Simulation summary

According to PBE0-D3(BJ)/SMD//B3LYP-D4, the conversion of H2O and Al(OH)2(AsH2)(H2O) to AsH3 and Al(OH)3(H2O) in an aqueous medium (undissociated molecules at 1 mol/L in pure water, no explicit solvent) (remark: checked against only a few measurements) has a Gibbs energy of reaction at 25 °C of -73.0 kJ/mol.
At the r2SCAN meta-GGA level, I trapped at a vacancy of N in TaN (P-6m2) (I next to 6 Ta and 8 N, including the vacancy's formation, I taken from I2 gas, removed N referred to the pure element) (remark: not checked against measurements; the small cell strains the trapped impurity, raising its energy) shows a solution energy (without zero-point energy) of 12.80 eV and a solution energy (with zero-point energy) of 12.85 eV.
According to transition-state theory on PBEsol with r2SCAN+rVV10's prefactor, a single Mg adatom on Zn(0001) (remark: the same calculation in r2SCAN+rVV10 missed its lab check on barriers; only a scale, as the barrier is under 3 kT) has a rate per path of hopping in the easiest direction (25 °C) of 7.1e+11 s⁻¹, a rate per path of hopping in the easiest direction (100 °C) of 7.6e+11 s⁻¹, a rate per path of hopping in the easiest direction (250 °C) of 8.3e+11 s⁻¹ and a rate per path of hopping in the easiest direction (400 °C) of 8.8e+11 s⁻¹.
At the r2SCAN meta-GGA level, sigma-9 (114)[1-10] symmetric tilt grain boundary in bcc Mo containing Ca (substituting for Mo 1.6 Å from the boundary plane, one solute atom per 0.84 nm²) (remark: this method missed its lab check) shows a segregation energy from a substitutional site in bulk Mo (negative if bound) of -1.35 eV.
According to RPBE on rescaled r2SCAN geometries, a freestanding 2.2 nm (0001) film of niobium silicide (NbSi2) (P6_222, no. 180) (10 atomic layers) has a density of states at the Fermi level of 0.590 states/(eV atom).
According to PBEsol on r2SCAN geometries, Bi on Zr's site in ZrN (Fm-3m) (remark: not checked against measurements) has a solution energy (against bulk Bi and bulk Zr) of 7.39 eV.
According to DD-PBE0 on HSE06 geometries, a cobalt-for-germanium substitution in tetragonal GeO2 (charge 0, spin 1/2, about D2h symmetry, nucleus: O with 2 Ge at 1.86 to 1.91 Å and 1 Co at 1.87 Å, 1.87 Å from the atom with the most spin, mean of 4 alike) has an isotropic ¹⁷O hyperfine coupling a of -1.05 MHz, an axial ¹⁷O hyperfine coupling b (A∥ = a + 2b) of 6.44 MHz, a quadrupole coupling eQVzz/h of ¹⁷O of 8.83 MHz and a net spin on the atom (in its Voronoi cell) of -0.009 electrons.
According to TASK, carbon interstitial close to the amorphous SiO2/amorphous InGaZnO4 interface (1.4 Å into the amorphous InGaZnO4 from interface 2, bonded to 1 Ga + 2 O at charge +2, bonded to 2 O + 1 Zn at charge 0) (remark: one site in one model; includes a wider rearrangement of the stack; the defect moves or rebonds away from this site; not converged with the cell's size; the same calculation in HSE06 missed its lab check) has a transition level above valence band of amorphous InGaZnO4 (+2/0) of 1.41 eV.
According to harmonic transition-state theory on r2SCAN+rVV10//rev-vdW-DF2, the HfSi(210) surface reaction CH3CH2CH2CH2* → CH3CH2CH2CH* + H* (Si-terminated slab, cell edges b < c < a) (remark: the same calculation in rev-vdW-DF2 missed its lab check on barriers) has a log10 of the forward rate constant in s⁻¹ (200 °C) of 6.2, a log10 of the forward rate constant in s⁻¹ (300 °C) of 7.5, a log10 of the forward rate constant in s⁻¹ (400 °C) of 8.3 and a log10 of the backward rate constant in s⁻¹ (300 °C, per site at unit coverages) of 3.2.
According to HISS, a near-interface V_Si at SiO2/relaxed Si0.25Ge0.75(001) (0.2 Å into the amorphous SiO2 from interface 1, at a site bonded to 2 O + 2 Si, Fermi level at the VBM of Si0.25Ge0.75, against Si) (remark: one site in one model; the defect moves or rebonds away from this site; includes a wider rearrangement of the stack; not converged with the cell's size; not checked against measurements) has a formation energy (charge -2) of 4.03 eV.
According to ωB97M-V/SMD//B3LYP-D4, H3PO4 attack on a Hf(OH)3-OHf(OH)3 cluster representing HfO2 with Hf–O bond rupture in aqueous medium (1 further explicit water, etchant at 1 mol/L, an alternative to the lowest path found, a path on which the metal first binds the new group) (remark: this method missed its lab check; the metal has fewer neighbors than in many solids, so may react far more easily than its film; the metal may hold too few waters; ωB97M-V's barriers on metals are below measured ones; forms with a further bridge, which can be much lower, were left out) has a Gibbs energy barrier at 25 °C (largest rise from the reactants or any minimum reached first) of 59.7 kJ/mol.
At the RPBE//rev-vdW-DF2 level, NiCp adsorbed on Si-terminated NiSi2(111) precovered with 15.6 Ni per nm² (1.15 nm² cell) (remark: the same calculation in rev-vdW-DF2 missed its lab check on clean surfaces) shows a formation energy (against Ni(s), CH4(g) and H2(g)) of 6.03 eV.
According to HSE06 on r2SCAN geometries, an In atom (bonded to 5 O; 3.50 Å from the defect) at an O vacancy (charge +2; the missing O was bonded to 2 In and 1 Ga; nearest metals Ga at 2.1 Å, In at 2.4 Å, In at 2.4 Å, Zn at 2.9 Å and In at 3.5 Å) in In-Ga-Zn oxide (amorphous, 10:1:1 metal atomic ratio) (remark: such values missed their lab check, which had only other elements; a learned potential made the glass; the sign means little, as η is near 1) has a quadrupole coupling C_Q of ¹¹⁵In of -170 MHz.
At the DD-PBE0 on HSE06 geometries level, N on O's site next to Ta on Hf's site in HfO2 (Pca21) (charge +1, spin 1/2, on the O site with 3 Hf at a mean 2.10 Å, about C1 symmetry, nucleus: Ta with 1 N at 2.00 Å and 6 O at 2.02 to 2.15 Å, part of the defect, 2.0 Å from the atom with the most spin) (remark: the electron may be partly the host's own) shows a net spin on the atom (in its Voronoi cell) of -0.010 electrons.
At the HISS level, Si interstitial near the SiO2/Si3N4 interface (2.4 Å into the amorphous Si3N4 from interface 1, bonded to 2 N + 1 O + 1 Si at charge +2, bonded to 2 N + 1 Si at charge -2) (remark: one site in one model; includes a wider rearrangement of the stack; the defect moves or rebonds away from this site; its depth differs with its charge; the same calculation in HSE06 missed its lab check) shows an effective correlation energy U (charge 0) of 1.84 eV and an effective correlation energy U (charge -1) of 0.02 eV.
According to GGA-PBEsol, randomly placed V atoms on Ti sites in TiSi2 (Fddd) (11.9 per 100 lattice sites, or 36% of the Ti sites) has a density of states at the Fermi level of 0.24 states/(eV atom).
According to RPBE, ScN (Fm-3m) (in tension along [111], other stresses relaxed) (remark: past the first instability in r2SCAN) has a true tensile stress (at 40% tensile strain) of 77.3 GPa and a true tensile stress (at 42.5% tensile strain) of 76.5 GPa.
According to binary-encounter-Bethe (BEB) theory on Hartree-Fock orbitals with an ωB97M-V threshold, gaseous GaEt2 (name: diethylgallium) (remark: this method missed its lab check) has a peak total electron-impact ionization cross section of 14.8 Å².
According to LAK ΔSCF on r2SCAN geometries, a Ga atom (neighbours O at 1.80, 1.88 and 2.01 Å; H at 1.57 Å; nearest metal In at 3.18 Å; 1.57 Å from the defect) at an O vacancy holding one H (charge -1; as H on metal; the missing O was bonded to 1 In, 1 Ga and 2 Zn; nearest metals Ga at 1.8 Å, Zn at 2.1 Å, In at 2.4 Å, Zn at 2.7 Å and Ga at 3.2 Å) in amorphous In-Ga-Zn oxide (In:Ga:Zn = 3:2:1) (remark: not checked against measurements; a learned potential made the glass; it may ionize in a larger cell; metals trap two of the electrons, and in HSE06 such forms are almost never as stable as charge +1; without the cell's charged background, about 0.2 eV higher per unit of positive charge) has a core-level Ga 2p binding-energy shift (relative to its element's mean in the defect-free film) of 0.31 eV.
According to r2SCAN ΔSCF on r2SCAN+rVV10 geometries, a surface O atom (bonded to Si, and to Si of the adsorbate; 0.4 Å below the adsorbate-free surface's top heavy atom) beside the adsorbed product of the step O-SiH2(NEt2)* → O-SiH2(NHEt)* + CH2=CH2 (earlier: SiH2(NEt2)2 binds at O-H and loses NEt2 as HNEt2) on a-SiO2 functionalized with OH at 4.1 groups/nm² (coverage 0.69 per nm²) (remark: its lab check passed, but had no case like this; one small patch, and a learned potential made the glass; the surface is metastable, as it has a lower form; the product may have lower forms) has a core-level O 1s binding energy (from the vacuum level of the adsorbate-free surface, calibrated to one measured line) of 538.11 eV, a core-level O 1s binding-energy shift (relative to the substrate's own line) of -0.09 eV, an initial-state part of the O 1s shift (relative to the substrate's own line) of -0.20 eV and a final-state (screening) part of the O 1s shift (relative to the substrate's own line) of 0.11 eV.
According to r2SCAN meta-GGA, a Zn atom (bonded to 4 O; 3.38 Å from the defect) at an O vacancy (charge +2; the missing O was bonded to 1 Ga and 2 Zn; nearest metals Zn at 2.0 Å, Ga at 2.0 Å, Zn at 2.2 Å, Ga at 3.2 Å and Zn at 3.2 Å) in amorphous Ga-Zn oxide (Ga:Zn = 1:2) (remark: such values missed their lab check; a learned potential made the glass; includes a lasting rearrangement of the glass) has a quadrupole coupling C_Q of ⁶⁷Zn of 19.7 MHz and a field-gradient asymmetry η of 0.76.
According to r2SCAN+rVV10, Pca2₁ Hf0.5Zr0.5O2 with 12.5% Ga on cation sites, compensated by vacancies on 3.12% of O sites (clamped to the polar phase's (001) plane at 0% biaxial strain, in its own lowest orientation, one quasi-random Hf14Zr14Ga4O62 cell) has a mean Bader charge of Ga of 2.00 e, a mean Bader charge of Hf of 2.72 e, a mean Bader charge of Zr of 2.68 e and a mean Bader charge of O of -1.35 e.
At the r2SCAN+rVV10 level, a surface O atom (bonded to 3 Y, and to Al of the adsorbate; 0.3 Å below the adsorbate-free surface's top heavy atom) beside the adsorbed product of the step O-H* + AlMe3 → O-AlMe2* + CH4 on Y2O3(111) (bixbyite, hydroxylated, bridging OH: 3.1 nm⁻²) (coverage 0.52 per nm²) (remark: the product may have lower forms) shows a shortest bond length O-Y of 2.27 Å, a longest bond length O-Y of 2.42 Å and a bond length O-Al (to the adsorbate) of 1.79 Å.
According to HSE06 hybrid DFT, a gold-for-indium substitution in zincblende InP (charge +1, spin 3/2, about Td symmetry, nucleus: In with 4 P at 2.56 to 2.57 Å, 8.33 Å from the atom with the most spin, mean of 12 alike) (remark: the ground state is unsure) has a net spin on the atom (in its Voronoi cell) of 0.003 electrons, a net p spin on the atom (in its PAW sphere) of 0.003 electrons and a net d spin on the atom (in its PAW sphere) of 0.002 electrons.